Computed values

BaSr2Zn (space group C2/m), neutral interstitial O (O(i)), 32-atom supercell / r²SCAN / density of states within about 0.4 eV of the Fermi level 0.904 states/eV per atom
Ba2Zn3In4Sn (space group P-4m2), Sr dopant on a Ba site (Sr(Ba)), with 10% strontium / GGA-PBEsol / density of states within about 0.4 eV of the Fermi level 0.394 states/eV per atom
TiTaSn4 (space group I4/mcm), neutral Sn interstitial, 24-atom cell / HSE / density of states within about 0.4 eV of the Fermi level 0.365 states/eV per atom
Sc6Ru5Fe (space group Immm) / MGGAC (remark: doubtful: the cells may be in different spin or electronic states, so their differences needn't come from the stated change) / density of states within about 0.4 eV of the Fermi level 0.691 states/eV per atom / spin polarisation near the Fermi level -32.22 % / largest spin moment on one atom 3.073 μB
Mg2HfGa5 (space group P-1), neutral interstitial Ga (Ga(i)), 32-atom supercell / HISS (remark: doubtful) / density of states within about 0.4 eV of the Fermi level 0.270 states/eV per atom
YZnGa2 (space group P4/mmm) / r²SCAN / density of states within about 0.4 eV of the Fermi level 0.317 states/eV per atom
WCo4Al (space group P-3m1) / r²SCAN / density of states within about 0.4 eV of the Fermi level 0.940 states/eV per atom / spin polarisation near the Fermi level -40.70 % / largest spin moment on one atom 1.853 μB
Pd6ZnBi (space group P4/mmm), neutral Bi vacancy (V(Bi)), 32-atom supercell / r²SCAN+SOC / density of states within about 0.4 eV of the Fermi level 0.794 states/eV per atom